DFT results

* cubic RuAl (#221), chlorine at an interstitial site ($\mathrm{Cl_{i}}$): RPBE (remark: not checked against measurements; may not be converged with the cell's size) ΔE$_{f}$ relative to the most stable Cl site (Ru-rich limit set by E$_{f}$ = 0 for a native defect) 1.89 eV, ΔE$_{f}$ relative to the most stable Cl site (Al-rich limit set by E$_{f}$ = 0 for a native defect) 2.48 eV, formation energy above that of the most favorable Cl site, for chemical potentials at the middle of their allowed range 1.96 eV
* gaseous MoOBr⁻, triplet, anion of: bromooxomolybdenum: ωB97X-D3(BJ) (remark: a ground state's spin is unsure) ZPE correction 0.084 eV
* anatase TiO2 with 2 In for Ti and 2 F for O in 8 formula units, lowest arrangement found, stress-free, space group P-421m: r2SCAN+rVV10 (remark: not checked against measurements) effective coordination number of In 4.8, maximum displacement d$_{max}$ of In from its ideal site 0.11 angstrom, maximum displacement d$_{max}$ of O from its ideal site 0.41 angstrom, maximum displacement d$_{max}$ of F from its ideal site 0.52 angstrom
* monoclinic (P21/c) HfO$_{2}$ with Y on 6.25% of cation sites and F on 3.12% of anion sites, 0 GPa, Hf$_{30}$Y$_{2}$O$_{62}$F$_{2}$ quasirandom supercell, single configuration: LDA mean strain-clamped static permittivity, electronic plus ionic 17.1, smallest principal static relative permittivity, strain-clamped 14.1, intermediate principal static dielectric constant at constant strain 17.9, largest principal static dielectric constant at fixed strain 19.3
* bare Rh(111), Ru atom (in O3Ru; bonded to 3 O, and to Rh of the surface) of reacted RuO4 (split into O3Ru (on Rh) and O (on Rh)), coverage 1.01 per nm²: RPBE ΔSCF on r2SCAN+rVV10 geometries (remark: not checked against measurements; other products may be lower; less sure for a transition metal in a compound) ΔBE(Ru 3d5/2) vs. Ru bonded to 4 O in gas-phase RuO$_{4}$, after adding the work function Φ of the adsorbate-free surface -8.14 eV
* a-SiO$_{2}$ between two Ru(0001) contacts (1.1 extra O/nm²), O atom (bonded to 1 Si at 1.64 Å and 2 Ru at 2.17 to 2.24 Å; 1.7 Å into the amorphous SiO2 from the electrode's outer plane) in a stack: r²SCAN (remark: one small model of the interface) oxygen net charge from Bader partitioning of the ground-state density -1.43 e, electron gain on the core-hole atom in bands within about 1 eV of the Fermi level -0.01
* Ir (Fm-3m), in uniaxial strain normal to (110), lateral lattice held: r²SCAN energy relative to the unstrained structure at 1.2% tensile strain 4.5 meV/atom, energy relative to the unstrained structure at 3% tensile strain 26.0 meV/atom, energy relative to the unstrained structure at 6% tensile strain 93.1 meV/atom, energy relative to the unstrained structure at 9% tensile strain 188.4 meV/atom
* Si–Co pair (neutral atoms, isolated), lowest state found, head-on (180° c.m. scattering), c.m. energies: scalar-relativistic LDA (remark: not checked against measurements) minimum approach distance at an energy of 1000 eV 0.4522 angstrom, minimum approach distance at an energy of 3000 eV 0.3001 angstrom
* clean Ge(001)-2×1, with its top layer of Si, reaction PH3(g) → PH2* + H* (dissociative adsorption) at the two atoms of one dimer (bare Si and bare Si), 2.56 nm² cell: transition-state theory on r2SCAN+rVV10 (remark: this method missed its lab check on barriers) log10[k(300 °C)/s⁻¹], starting from the adsorbed state 7.4, log10[k(400 °C)/s⁻¹], starting from the adsorbed state 8.2, log10[k(500 °C)/s⁻¹], starting from the adsorbed state 8.7
* cubic OsSi (#221), Si excess of 0.2 at.%: PBEsol + transition-state theory with r2SCAN vibrations (remark: the same calculation in r2SCAN missed its lab check on diffusion in compounds; a lower path may exist) -d ln D/d(1/k$_{BT}$) at 300 °C, D being the net-transport (not tracer) diffusivity of Os 3.32 eV, lg D of Os at 100 °C, mass-transport diffusivity rather than tracer diffusivity, D in cm² s⁻¹ -53.0, lg D of Os at 300 °C, mass-transport diffusivity rather than tracer diffusivity, D in cm² s⁻¹ -37.3, lg D of Os at 400 °C, mass-transport diffusivity rather than tracer diffusivity, D in cm² s⁻¹ -33.0
* substitutional Al_Hf in the a-HfO$_{2}$-based stack between TiN(001) electrodes, O excess 5.2 nm⁻², 9.4 angstrom from the electrode's outer atomic plane at interface no. 2, inside non-crystalline HfO$_{2}$, bonding partners 7 O, 8.6×10¹³ per square centimetre: r²SCAN (remark: one site in one model) q at E$_{F}$ of the electrode -1 e, Bader electrons gained by the electrode from the defect -0.33, Bader charge on Al 2.58 e, d(Al–O), shortest bond of the Al atom 1.79 angstrom
* the reaction Ti(N(CH3)2)Cl* → Ti(N(CH3)2)* + Cl* on Al-terminated γ-TiAl(110): optB88-vdW//rev-vdW-DF2 (remark: this method puts whole depositions too far uphill) energy of reaction with all species adsorbed separately 0.99 eV
* gas-phase reaction PH2(NMe2) → PH2 + NMe2: PBE0-D3(BJ) reactant P-N distance to the leaving group 1.702 angstrom, summed Wiberg-Mayer bond order to the departing ligand 0.96, relaxed force constant of the breaking bond 364 N/m, QTAIM charge of the leaving ligand in the reactant -0.68 e, D$_{e}$ (frozen fragment geometries) 286 kJ mol⁻¹
* diamond (C), substitutional zinc impurity ($\mathrm{Zn_{C}}$), q = +1, S = 3/2, without phonon–carrier scattering, n$_{def}$ = 1×10²⁰ cm⁻³: PBEsol (partly with r2SCAN force constants) + T-matrix and Boltzmann transport (remark: the same calculation in r2SCAN missed its lab check on dopants that give free carriers; leaves out scattering by the defect's spin or reorientation; from a small supercell, whose images affect the defect strongly) κ$_{L}$ at 200 K 928 W/(m·K), κ$_{L}$ at 400 K 519 W/(m·K), κ$_{L}$ at 600 K 440 W/(m·K)
* Ni3Ti-type TiPd$_{3}$, crystal structure from r2SCAN: r2SCAN + Boltzmann transport with a constant mean free path (remark: this method missed its lab check) apparent carrier concentration from the magnitude of the mean Hall coefficient at 295 K 0.957 ×10²² cm⁻³, Hall-effect mobility at 295 K per nm of carrier mean free path 1.74 cm² V⁻¹ s⁻¹
* monoclinic HfO2 (P21/c), Ca on Hf's site next to N on O's site, charge 0, at a 3-fold site of O, C1 symmetry: r²SCAN N–O bond length at the defect 1.383 angstrom, net integrated spin magnetization 1 μ_B
* Zn at the [1$\bar{1}$00](11$\bar{2}$1) STGB in hcp Ru (tilt axis [1$\bar{1}$00], boundary plane (11$\bar{2}$1)), area per solute atom of 0.84 nm²: RPBE (remark: the same calculation in r2SCAN missed its lab check) min E$_{seg}$ vs. substitutional solute in bulk Ru (E$_{seg}$ < 0: segregation favored) -0.56 eV
* otherwise H-passivated 4H-SiC(000$\bar{1}$), reaction SiH4(g) → SiH3* + H* (dissociative adsorption) at two neighbouring top atoms (bare C and bare C), 0.98 nm² surface cell: r2SCAN+rVV10 (remark: its electronic state is in doubt) q$_{B}$(reacting Si, TS) 2.63 e, q$_{B}$(reacting H, TS) -0.56 e
* amorphous Si$_{3}$N$_{4}$ with 4.3 NH$_{2}$ and 4.3 NH per 100 Å² of surface, reaction N-H* + Hf(NO3)4 → N-Hf(NO3)3* + HNO3 at a full inhibitor layer of acetylacetone (enol) (bound by Hacac + NH2* → C5H7O2* + NH3; 3.4 per nm²), less one molecule per cell,, 1.16 nm² supercell: rev-vdW-DF2//r2SCAN+rVV10 (remark: not checked against measurements; from a constrained structure, not a true saddle; its edge-sharing tetrahedra may be unusually reactive; one patch of a glass that a learned potential made; the slab has a lower form; the true top may be higher) transition-state energy referenced to the reactants at infinite separation 1.31 eV, E$_{a}$ from the adsorbed state 2.82 eV, ΔE‡ shift of the TS level by the inhibitor (inhibited − uninhibited, best site on each) 1.88 eV
* dried amorphous SiO2, with strained, exposed Si and 1.4 free OH per nm², band of the Si-O stretch of OH bonded to Si (mixed with the motion of the slab's own bonds; one mode per cell) at the reacting site before the step O-H* + SiMe3(NMe2) → O-SiMe3* + HNMe2, 1.5 nm² cell: rev-vdW-DF2 (remark: not checked against measurements; one small patch, and a learned potential made the glass) integrated IR absorption intensity per cell, polarised along the surface normal 13 km/mol
* low-density a-InGaZnO$_{4}$ model with ρ = 5.53 g·cm⁻³, O atom (bonded to 1 In, 1 Ga and 2 Zn; 3.86 Å from the defect) at interstitial H (charge +1; as a hydroxyl; nearest metals Ga at 2.4 Å, In at 2.7 Å, Ga at 2.8 Å, Zn at 2.9 Å and In at 3.5 Å): HSE06 on r2SCAN geometries (remark: such values missed their lab check; a learned potential made the glass) ¹⁷O QCC (C_Q) -1.78 MHz
* wurtzite GaN (P63mc), As on Ga's site: r²SCAN (remark: this charge state isn't settled) nearest-neighbour As–N distance, charge state 0 1.94 angstrom, arsenic displacement from the lattice site in the 0 charge state 0.01 angstrom
* dissociative electron attachment to gas-phase RuF₂(CO)₂ producing RuF₂(CO)⁻ and CO: CCSD(T)//ωB97X-D3(BJ) (remark: not checked against measurements; a ground state's spin is unsure) thermodynamic energy threshold E$_{thr}$ at 0 K -1.61 eV
* one Zn adatom on free-standing monolayer h-BN with a Stone-Wales defect, where the adatom comes to rest from above, 2D periodic sheet model with 72 atoms: HSE06+rVV10 on r2SCAN+rVV10 geometries (remark: the atom heals the defect) HOMO energy relative to the vacuum level on the atom's side -6.16 eV, LUMO energy referenced to vacuum at the atom-bearing face -1.05 eV